Computed values

Q: What does r²SCAN give for LaAs2(010) surface [P21/c] (6.8 Å film)?
A: The surface energy is 0.7 J/m2.

Q: What does AM05 give for Y2Ru3CoSi4 [P-4m2]?
A: The density of states within about 0.4 eV of the Fermi level is 0.507 states/eV per atom.

Q: What does LDA give for Pd2CoNiSb8 [P-1] (remark: doubtful: it includes the strain energy of another functional's geometry)?
A: The formation energy is -0.2 eV/atom.

Q: What does PET-OMat-S (machine-learned potential) give for Zr6B2CS3(100) surface [C2/m] (15.0 Å film)?
A: The surface energy is 1.1 J/m2.

Q: What does r²SCAN give for Cr3Fe3GeAs2(10-10) surface [P-62m] (15.3 Å film)?
A: The net magnetic moment is 1.9 μB/atom.

Task: estimate the r²SCAN result for the (10-10) surface of La3RhIn3Sn2 [P-62m] (13.3 Å film).
Answer: work function 3.1 eV

Task: estimate the HSE06 result for a neutral As vacancy (site 1 of 2) in Ga5N2As3 [C2] (30-atom cell, from the pure elements) (remark: doubtful: it includes the strain energy of another functional's geometry).
Answer: formation energy 3.6 eV

Q: What does r²SCAN give for Y8C2SeS3 [C2/m]?
A: The density is 4.648 g/cm³, the mean distance to the nearest neighbour is 2.578 Å, the lattice constant a is 13.35 Å, the lattice constant b is 7.615 Å, the lattice constant c is 7.804 Å and the β of the conventional cell is 124.9 °.

Task: estimate the GGA-PBEsol result for a silicon atom occupying a germanium lattice site in BaMg2AgGe [I4mm] (1 in 5).
Answer: density of states within about 0.4 eV of the Fermi level 0.452 states/eV per atom

Q: What does LDA give for Ba4Pd4LiAg3Zn4 [R3m] (remark: doubtful: it includes the strain energy of another functional's geometry)?
A: The energy of mixing from BaPdAgZn and BaPdLiZn in the R3m structure is -6.562 meV/atom.

Q: What does r²SCAN give for a neutral manganese vacancy in MnPt4Pd3 [I4/mmm] (32-atom cell, from the pure elements)?
A: The formation energy is 3.0 eV.

Task: estimate the GGA-PBEsol result for AlB2-type ScZn2(11-20) surface (6.4 Å film).
Answer: work function 4.2 eV

Q: What does r2SCAN+rVV10 give for the (100) surface of Cu2GeS2Te [Imm2] (7.8 Å film)?
A: The electron affinity is 4.7 eV.

Q: What does BEEF-vdW give for MgHfAs2(11-20) surface [R3m] (3.8 Å film) (remark: doubtful: it includes the strain energy of another functional's geometry)?
A: The surface energy is 0.7 J/m2.

Q: What does HISS give for TiNiSi(10-10) surface [P-62m] (20.9 Å film) (remark: doubtful: it includes the strain energy of another functional's geometry)?
A: The surface energy is 2.9 J/m2.

Q: What does HSE06 give for a neutral hydrogen interstitial defect in K2SiAs2 [Ibam] (30-atom cell)?
A: The theoretical widest gap near the Fermi level is 1.531 eV and the theoretical gap between filled and empty levels is 0.000 eV.